Computed values

Q: What does binary-encounter-Bethe (BEB) theory on G0W0 levels//ωB97X-D3(BJ) give for gaseous PbOCl (name: chlorooxolead) (remark: not checked against measurements; too low, as an outer core shell is left out)?
A: The total electron-impact ionization cross section at 12 eV is 0.344 Å², the total electron-impact ionization cross section at 15 eV is 1.80 Å², the total electron-impact ionization cross section at 20 eV is 4.01 Å², the total electron-impact ionization cross section at 30 eV is 6.82 Å², the total electron-impact ionization cross section at 50 eV is 8.91 Å² and the total electron-impact ionization cross section at 70 eV is 9.21 Å².

Q: What does binary-encounter-Bethe (BEB) theory on G0W0 levels//ωB97X-D3(BJ) give for gaseous HfCl4(SMe2) (name: tetrachloro(dimethyl sulfide)hafnium) (remark: not checked against measurements)?
A: The total electron-impact ionization cross section at 12 eV is 0.485 Å², the total electron-impact ionization cross section at 15 eV is 4.05 Å², the total electron-impact ionization cross section at 20 eV is 10.9 Å², the total electron-impact ionization cross section at 30 eV is 19.9 Å², the total electron-impact ionization cross section at 50 eV is 26.7 Å² and the total electron-impact ionization cross section at 70 eV is 27.7 Å².

Task: estimate the binary-encounter-Bethe (BEB) theory on G0W0 levels//ωB97X-D3(BJ) result for gaseous WCl4(OiPr)2 (name: tetrachlorodiisopropoxotungsten) (remark: not checked against measurements).
Answer: total electron-impact ionization cross section at 12 eV 1.00 Å², total electron-impact ionization cross section at 15 eV 5.27 Å², total electron-impact ionization cross section at 20 eV 14.5 Å², total electron-impact ionization cross section at 30 eV 27.3 Å², total electron-impact ionization cross section at 50 eV 37.6 Å² and total electron-impact ionization cross section at 70 eV 39.7 Å²

Q: What does binary-encounter-Bethe (BEB) theory on G0W0 levels//ωB97X-D3(BJ) give for gaseous AuCl(PF3) (name: chloro(trifluorophosphine)gold) (remark: not checked against measurements)?
A: The total electron-impact ionization cross section at 12 eV is 0.491 Å², the total electron-impact ionization cross section at 15 eV is 2.09 Å², the total electron-impact ionization cross section at 20 eV is 4.87 Å², the total electron-impact ionization cross section at 30 eV is 9.47 Å², the total electron-impact ionization cross section at 50 eV is 13.6 Å² and the total electron-impact ionization cross section at 70 eV is 14.9 Å².

Task: estimate the binary-encounter-Bethe (BEB) theory on G0W0 levels//ωB97X-D3(BJ) result for gaseous SnOCl (name: chlorooxotin) (remark: not checked against measurements).
Answer: total electron-impact ionization cross section at 12 eV 0.266 Å², total electron-impact ionization cross section at 15 eV 1.59 Å², total electron-impact ionization cross section at 20 eV 3.78 Å², total electron-impact ionization cross section at 30 eV 6.53 Å², total electron-impact ionization cross section at 50 eV 8.60 Å² and total electron-impact ionization cross section at 70 eV 8.92 Å²

Q: What does binary-encounter-Bethe (BEB) theory on G0W0 levels//ωB97X-D3(BJ) give for gaseous BH(OMe)2 (name: dimethoxyborane) (remark: not checked against measurements)?
A: The total electron-impact ionization cross section at 12 eV is 0.0762 Å², the total electron-impact ionization cross section at 15 eV is 0.900 Å², the total electron-impact ionization cross section at 20 eV is 3.14 Å², the total electron-impact ionization cross section at 30 eV is 6.87 Å², the total electron-impact ionization cross section at 50 eV is 10.3 Å² and the total electron-impact ionization cross section at 70 eV is 11.2 Å².

Task: estimate the binary-encounter-Bethe (BEB) theory on G0W0 levels//ωB97X-D3(BJ) result for gaseous SiEtCl3 (name: trichloro(ethyl)silane) (remark: not checked against measurements).
Answer: total electron-impact ionization cross section at 12 eV 0.0774 Å², total electron-impact ionization cross section at 15 eV 1.99 Å², total electron-impact ionization cross section at 20 eV 6.53 Å², total electron-impact ionization cross section at 30 eV 12.8 Å², total electron-impact ionization cross section at 50 eV 17.8 Å² and total electron-impact ionization cross section at 70 eV 18.6 Å²

Q: What does binary-encounter-Bethe (BEB) theory on G0W0 levels//ωB97X-D3(BJ) give for gaseous YCl2(OtBu) (name: (tert-butoxo)dichloroyttrium) (remark: not checked against measurements)?
A: The total electron-impact ionization cross section at 12 eV is 0.537 Å², the total electron-impact ionization cross section at 15 eV is 3.56 Å², the total electron-impact ionization cross section at 20 eV is 9.27 Å², the total electron-impact ionization cross section at 30 eV is 17.0 Å², the total electron-impact ionization cross section at 50 eV is 23.2 Å² and the total electron-impact ionization cross section at 70 eV is 24.5 Å².

Q: What does binary-encounter-Bethe (BEB) theory on G0W0 levels//ωB97X-D3(BJ) give for gaseous CoCl2(NH2) (name: amidodichlorocobalt) (remark: not checked against measurements)?
A: The total electron-impact ionization cross section at 12 eV is 0.253 Å², the total electron-impact ionization cross section at 15 eV is 1.76 Å², the total electron-impact ionization cross section at 20 eV is 4.36 Å², the total electron-impact ionization cross section at 30 eV is 8.03 Å², the total electron-impact ionization cross section at 50 eV is 11.4 Å² and the total electron-impact ionization cross section at 70 eV is 12.3 Å².

Task: estimate the binary-encounter-Bethe (BEB) theory on G0W0 levels//ωB97X-D3(BJ) result for gaseous RuF3 (name: ruthenium trifluoride) (remark: not checked against measurements).
Answer: total electron-impact ionization cross section at 12 eV 0.0382 Å², total electron-impact ionization cross section at 15 eV 0.409 Å², total electron-impact ionization cross section at 20 eV 1.97 Å², total electron-impact ionization cross section at 30 eV 4.59 Å², total electron-impact ionization cross section at 50 eV 7.18 Å² and total electron-impact ionization cross section at 70 eV 8.23 Å²

Task: estimate the binary-encounter-Bethe (BEB) theory on G0W0 levels//ωB97X-D3(BJ) result for gaseous BMe2(OSiMe3) (name: dimethyl(trimethylsiloxy)borane) (remark: not checked against measurements).
Answer: total electron-impact ionization cross section at 12 eV 0.408 Å², total electron-impact ionization cross section at 15 eV 2.31 Å², total electron-impact ionization cross section at 20 eV 7.74 Å², total electron-impact ionization cross section at 30 eV 15.4 Å², total electron-impact ionization cross section at 50 eV 21.5 Å² and total electron-impact ionization cross section at 70 eV 22.7 Å²

Q: What does binary-encounter-Bethe (BEB) theory on G0W0 levels//ωB97X-D3(BJ) give for gaseous GaH2(OiPr) (name: dihydrido(isopropoxo)gallium) (remark: not checked against measurements)?
A: The total electron-impact ionization cross section at 12 eV is 0.340 Å², the total electron-impact ionization cross section at 15 eV is 1.70 Å², the total electron-impact ionization cross section at 20 eV is 4.91 Å², the total electron-impact ionization cross section at 30 eV is 9.51 Å², the total electron-impact ionization cross section at 50 eV is 13.4 Å² and the total electron-impact ionization cross section at 70 eV is 14.3 Å².